At the DFT (r2SCAN) level, the point defect Mn_Li[0] (site 1 of 2) in monoclinic Li2MnZrSe4 (#10) (32-atom host supercell) (remark: not the ground state) shows a mean radial shift ⟨Δr⟩ of the defect's first neighbours (negative if inward) of -0.048 Å and a maximum host-atom displacement of 0.061 Å.
At the DFT (r2SCAN) level, the point defect V_Sc[0] in hexagonal Sc3O (#182) (24-atom host supercell) shows a mean radial shift ⟨Δr⟩ of the defect's first neighbours (negative if inward) of 0.191 Å and a maximum host-atom displacement of 0.201 Å.
According to hybrid DFT (HSE06), the point defect Mg_Zn[0] (site 3 of 5) in monoclinic MgZn5S5Se (#8) (36-atom host supercell) has a mean radial shift ⟨Δr⟩ of the defect's first neighbours (negative if inward) of 0.070 Å and a maximum host-atom displacement of 0.073 Å.
At the DFT (r2SCAN) level, the point defect Vac_Ge[0] in A15 V3Ge (32-atom host supercell) shows a mean radial shift ⟨Δr⟩ of the defect's first neighbours (negative if inward) of 0.005 Å and a maximum host-atom displacement of 0.021 Å.
At the DFT (r2SCAN) level, a neutral K vacancy in K2ZrTaO6 (Fm-3m) (30-atom cell) shows a mean radial shift ⟨Δr⟩ of the defect's first neighbours (negative if inward) of 0.032 Å and a maximum host-atom displacement of 0.049 Å.
At the DFT (r2SCAN) level, the point defect Ag_Al[0] in trigonal AgAl (#147) (36-atom host supercell) shows a mean radial shift ⟨Δr⟩ of the defect's first neighbours (negative if inward) of 0.020 Å and a maximum host-atom displacement of 0.136 Å.
At the DFT (r2SCAN) level, the point defect V_Cs[0] in cubic Cs2KRhF6 (#225) (40-atom host supercell) shows a mean radial shift ⟨Δr⟩ of the defect's first neighbours (negative if inward) of 0.134 Å and a maximum host-atom displacement of 0.176 Å.
At the DFT (r2SCAN) level, the point defect Sb_Pd[0] (site 3 of 3) in tetragonal La2Pd4Sb3As (#115) (30-atom host supercell) shows a mean radial shift ⟨Δr⟩ of the defect's first neighbours (negative if inward) of 0.250 Å and a maximum host-atom displacement of 0.665 Å.
At the DFT (r2SCAN) level, the point defect V_Ge[0] (site 11 of 15) in triclinic ordered Ge0.9375Si0.0625 (#1) (32-atom host supercell) shows a mean radial shift ⟨Δr⟩ of the defect's first neighbours (negative if inward) of -0.125 Å and a maximum host-atom displacement of 0.372 Å.
At the DFT (r2SCAN) level, the point defect Pt_Ni[0] (site 2 of 2) in tetragonal PtNi2Ga (#119) (32-atom host supercell) shows a mean radial shift ⟨Δr⟩ of the defect's first neighbours (negative if inward) of 0.049 Å and a maximum host-atom displacement of 0.091 Å.
According to hybrid DFT (HSE06), the point defect V_P[0] in triclinic Ag3MnP2O8 (#2) (42-atom host supercell) (remark: doubtful) has a mean radial shift ⟨Δr⟩ of the defect's first neighbours (negative if inward) of 0.375 Å and a maximum host-atom displacement of 1.530 Å.
According to DFT (r2SCAN), the point defect V_Au[0] (site 1 of 4) in triclinic Pd2Au8Al (#2) (33-atom host supercell) has a mean radial shift ⟨Δr⟩ of the defect's first neighbours (negative if inward) of -0.065 Å and a maximum host-atom displacement of 0.148 Å.
At the DFT-PBEsol level, a neutral Al vacancy (next to 3 Co) in CoCuAl3 (R3m) (35-atom cell) shows a mean radial shift ⟨Δr⟩ of the defect's first neighbours (negative if inward) of -0.109 Å and a maximum host-atom displacement of 0.164 Å.
At the DFT (r2SCAN) level, the point defect V_Pt[0] in rhombohedral PtPd4Se8 (#166) (52-atom host supercell) shows a mean radial shift ⟨Δr⟩ of the defect's first neighbours (negative if inward) of 0.184 Å and a maximum host-atom displacement of 0.184 Å.
According to DFT (r2SCAN), a neutral Ni-on-Mn antisite (next to 6 Fe, 3 Mn, 1 Ni and 2 Pt) in Mn2Fe3PtNi2 (Pm) (32-atom cell) has a mean radial shift ⟨Δr⟩ of the defect's first neighbours (negative if inward) of -0.033 Å and a maximum host-atom displacement of 0.146 Å.
According to DFT (r2SCAN), a neutral Cu vacancy in CsSc3Cu2Te6 (C2/m) (36-atom cell) has a mean radial shift ⟨Δr⟩ of the defect's first neighbours (negative if inward) of -0.019 Å and a maximum host-atom displacement of 0.162 Å.